1. CaF5Ru (space group P21/c): r2SCAN meta-GGA energy above hull 38 meV/atom, cohesive energy 4.68 eV/atom, density 3.86 g/cm³